DFT results

[HISS] MgZn7O8 (C2/m): calculated widest gap near the Fermi level = 4.068 eV, calculated gap between filled and empty levels = 4.068 eV
[HSE06] PtNi2Cu3 (P-6m2), (11-20)-oriented surface, 7.7 Å film (remark: doubtful: it includes the strain energy of another functional's geometry): surface energy = 1.01 J/m²